{"compound": "ScYN₂(110) slab", "space_group": "P4/mmm", "system": "film thickness 7.1 Å", "method": "DFT (PBE)", "specific surface energy [J/m2]": 0.96}